Computed values

[LC-ωPBE-D3(BJ)/SMD//B3LYP-D4 with no outer waters] the aqueous equilibrium [Ir(H2O)6]³⁺ + C2O4²⁻ ⇌ [Ir(C2O4)(H2O)4]⁺ + 2 H2O, ligand, in any protonation state: oxalate (remark: the same calculation in ωB97M-V/SMD missed its lab check; the method's mean absolute error on like measurements is 10.4 log units): log₁₀ K_bind (25 °C) = 26.7
[r²SCAN-D4/SMD//B3LYP-D4 with 12 explicit outer waters] reaction [Cr(H3SiO4)(H2O)5]²⁺ + H3SiO4⁻ ⇌ [Cr(H3SiO4)2(H2O)4]⁺ + H2O in aqueous solution, ligand, in any protonation state: silicate (remark: the same calculation in ωB97M-V/SMD missed its lab check; the method's mean absolute error on like measurements is 2.9 log units): log₁₀ K_bind (25 °C) = 5.1
[ωB97M-V/SMD//B3LYP-D4 with 12 explicit outer waters] the aqueous equilibrium [Fe(C2O4)(H2O)4] + C2O4²⁻ ⇌ [Fe(C2O4)2(H2O)2]²⁻ + 2 H2O, ligand, in any protonation state: oxalate (remark: this method missed its lab check; the method's mean absolute error on like measurements is 2.5 log units): log₁₀ K_bind (25 °C) = 3.5, ΔG°_rxn(25 °C) = -20.0 kJ mol⁻¹
[ωB97M-V/SMD//B3LYP-D4 with 12 explicit outer waters] the aqueous equilibrium [Co(H3SiO4)(H2O)5]²⁺ + H3SiO4⁻ ⇌ [Co(H3SiO4)2(H2O)4]⁺ + H2O, ligand, in any protonation state: silicate (remark: this method missed its lab check; the method's mean absolute error on like measurements is 2.5 log units): log₁₀ K_bind (25 °C) = 5.9, ΔG°_rxn(25 °C) = -33.5 kJ mol⁻¹
[ωB97M-V/SMD//B3LYP-D4 with 12 explicit outer waters] aqueous-phase ligand substitution step [Fe(C2H3N3)(H2O)5]²⁺ + C2H3N3 ⇄ [Fe(C2H3N3)2(H2O)4]²⁺ + H2O, ligand, in any protonation state: 1,2,4-triazole (remark: this method missed its lab check; the method's mean absolute error on like measurements is 2.5 log units): log₁₀ K_bind (25 °C) = -0.8, ΔG°_rxn(25 °C) = 4.5 kJ mol⁻¹
[DLPNO-CCSD(T)/CBS//B3LYP-D4 plus ωB97M-V/SMD solvation with no outer waters] aqueous equilibrium [Hg(C2O4)(H2O)3] + C2O4²⁻ ⇌ [Hg(C2O4)2(H2O)2]²⁻ + H2O, ligand, in any protonation state: oxalate (remark: the same calculation in ωB97M-V/SMD missed its lab check; the method's mean absolute error on like measurements is 9.5 log units): log₁₀ K_bind (25 °C) = 10.0
[PBE0-D3(BJ)/SMD//B3LYP-D4 with 12 explicit outer waters] aqueous-phase ligand substitution step [Sn(H2O)5]²⁺ + NH2OH ⇄ [Sn(NH2OH)(H2O)4]²⁺ + H2O, ligand, in any protonation state: hydroxylamine (remark: the same calculation in ωB97M-V/SMD missed its lab check; the method's mean absolute error on like measurements is 3.3 log units): log₁₀ K_bind (25 °C) = -0.1
[PBE0-D3(BJ)/SMD//B3LYP-D4 with no outer waters] aqueous-phase conversion of [In(H2O)6]³⁺ to [In(C5H8NO2)(H2O)4]²⁺ by uptake of C5H8NO2⁻ and loss of 2 H2O, ligand, in any protonation state: L-prolinate (remark: the same calculation in ωB97M-V/SMD missed its lab check; the method's mean absolute error on like measurements is 10.0 log units): log₁₀ K_bind (25 °C) = 20.0
[ωB97M-V/C-PCM//B3LYP-D4 with no outer waters] the aqueous equilibrium [Ru(C3H4N2)2(H2O)4]³⁺ + C3H4N2 ⇌ [Ru(C3H4N2)3(H2O)3]³⁺ + H2O, ligand, in any protonation state: imidazole (remark: the same calculation in ωB97M-V/SMD missed its lab check): log₁₀ K_bind (25 °C) = 12.1
[r²SCAN-D4/SMD//B3LYP-D4 with no outer waters] the aqueous equilibrium [Ge(H2O)4]²⁺ + H3SiO4⁻ ⇌ [Ge(H3SiO4)(H2O)3]⁺ + H2O, ligand, in any protonation state: silicate (remark: the same calculation in ωB97M-V/SMD missed its lab check; the method's mean absolute error on like measurements is 10.1 log units): log₁₀ K_bind (25 °C) = 24.3
[LC-ωPBE-D3(BJ)/SMD//B3LYP-D4 with no outer waters] the aqueous equilibrium [In(H2O)6]³⁺ + C6H18N4 ⇌ [In(C6H18N4)(H2O)2]³⁺ + 4 H2O, ligand, in any protonation state: triethylenetetramine (remark: the same calculation in ωB97M-V/SMD missed its lab check; the method's mean absolute error on like measurements is 10.4 log units): log₁₀ K_bind (25 °C) = 38.4
[PBE0-D3(BJ)/SMD//B3LYP-D4 with 12 explicit outer waters] formation of [Mn(C2H8N2)2(H2O)2]²⁺ from [Mn(C2H8N2)(H2O)4]²⁺ and C2H8N2 with release of 2 H2O in aqueous solution, ligand, in any protonation state: ethylenediamine (remark: the same calculation in ωB97M-V/SMD missed its lab check; the method's mean absolute error on like measurements is 3.3 log units; a structure keeps a stray imaginary mode): log₁₀ K_bind (25 °C) = 6.2
[r²SCAN-D4/SMD//B3LYP-D4 with 12 explicit outer waters] formation of [FeBr(H2O)5]⁺ from [Fe(H2O)6]²⁺ and Br⁻ in water with loss of H2O (remark: the same calculation in ωB97M-V/SMD missed its lab check; the method's mean absolute error on like measurements is 2.9 log units): log₁₀ K_bind (25 °C) = 0.4
[r²SCAN-D4/SMD//B3LYP-D4 with no outer waters] aqueous-phase ligand substitution step [Sn(H2O)5]²⁺ + NH3 ⇄ [Sn(NH3)(H2O)4]²⁺ + H2O (remark: the same calculation in ωB97M-V/SMD missed its lab check; the method's mean absolute error on like measurements is 10.1 log units): log₁₀ K_bind (25 °C) = 6.1
[ωB97M-V/SMD//B3LYP-D4 with no outer waters] aqueous 1:1 reaction of [Ce(H2O)8]³⁺ with the CO3²⁻ anion yielding [Ce(CO3)(H2O)7]⁺ plus H2O, ligand, in any protonation state: carbonate (remark: this method missed its lab check; the method's mean absolute error on like measurements is 9.3 log units): log₁₀ K_bind (25 °C) = 18.4, ΔG°_rxn(25 °C) = -104.8 kJ mol⁻¹
[ωB97M-V/SMD//B3LYP-D4 with 12 explicit outer waters] aqueous equilibrium [Hg(C3H3O4)(OH)(H2O)2] + C3H2O4²⁻ ⇌ [Hg(C3H2O4)2(H2O)2]²⁻ + H2O, ligand, in any protonation state: malonate (remark: this method missed its lab check; the method's mean absolute error on like measurements is 2.5 log units): log₁₀ K_bind (25 °C) = 2.6, ΔG°_rxn(25 °C) = -14.8 kJ mol⁻¹
[LC-ωPBE-D3(BJ)/SMD//B3LYP-D4 with no outer waters] aqueous-phase ligand substitution step [Fe(C3H4N2)(H2O)5]²⁺ + C3H4N2 ⇄ [Fe(C3H4N2)2(H2O)4]²⁺ + H2O, ligand, in any protonation state: pyrazole (remark: the same calculation in ωB97M-V/SMD missed its lab check; the method's mean absolute error on like measurements is 10.4 log units): log₁₀ K_bind (25 °C) = 0.5
[PBE0-D3(BJ)/SMD//B3LYP-D4 with 12 explicit outer waters] formation of [FeI2(H2O)4]⁺ from [FeI(H2O)5]²⁺ and I⁻ in water with loss of H2O (remark: the same calculation in ωB97M-V/SMD missed its lab check; the method's mean absolute error on like measurements is 3.3 log units): log₁₀ K_bind (25 °C) = -4.5
[PBE0-D3(BJ)/SMD//B3LYP-D4 with 12 explicit outer waters] the aqueous equilibrium [Cu(C3H4N2)2]⁺ + C3H4N2 ⇌ [Cu(C3H4N2)3]⁺, ligand, in any protonation state: imidazole (remark: the same calculation in ωB97M-V/SMD missed its lab check; the method's mean absolute error on like measurements is 3.3 log units): log₁₀ K_bind (25 °C) = 0.9
[ωB97M-V/C-PCM//B3LYP-D4 with no outer waters] aqueous-phase ligand substitution step [VO(H2O)5]²⁺ + NH2OH ⇄ [VO(NH2OH)(H2O)4]²⁺ + H2O, ligand, in any protonation state: hydroxylamine (remark: the same calculation in ωB97M-V/SMD missed its lab check): log₁₀ K_bind (25 °C) = 7.0
[PBE0-D3(BJ)/SMD//B3LYP-D4 with no outer waters] the aqueous equilibrium [Cu(H2O)4]⁺ + C6H8N3O2⁻ ⇌ [Cu(C6H8N3O2)(H2O)] + 3 H2O, ligand, in any protonation state: L-histidinate (remark: the same calculation in ωB97M-V/SMD missed its lab check; the method's mean absolute error on like measurements is 10.0 log units): log₁₀ K_bind (25 °C) = 15.6
[ωB97M-V/SMD//B3LYP-D4 with 12 explicit outer waters plus a DLPNO-CCSD(T) correction found without them] the aqueous equilibrium [Ir(H2O)6]³⁺ + C2H4NO2⁻ ⇌ [Ir(C2H4NO2)(H2O)4]²⁺ + 2 H2O, ligand, in any protonation state: glycinate (remark: the same calculation in ωB97M-V/SMD missed its lab check; the method's mean absolute error on like measurements is 2.3 log units): log₁₀ K_bind (25 °C) = 22.4
[r²SCAN-D4/SMD//B3LYP-D4 with 12 explicit outer waters] conversion of aqueous [Ru(C5H7O2)(H2O)4]²⁺ to [Ru(C5H7O2)2(H2O)2]⁺ with uptake of one C5H7O2⁻ and loss of 2 H2O, ligand, in any protonation state: acetylacetonate (remark: the same calculation in ωB97M-V/SMD missed its lab check; the method's mean absolute error on like measurements is 2.9 log units): log₁₀ K_bind (25 °C) = 15.0
[LC-ωPBE-D3(BJ)/SMD//B3LYP-D4 with no outer waters] conversion of aqueous [Co(H2O)6]²⁺ to [Co(C5HF6O2)(H2O)4]⁺ with uptake of one C5HF6O2⁻ and loss of 2 H2O, ligand, in any protonation state: hexafluoroacetylacetonate (remark: the same calculation in ωB97M-V/SMD missed its lab check; the method's mean absolute error on like measurements is 10.4 log units): log₁₀ K_bind (25 °C) = 7.6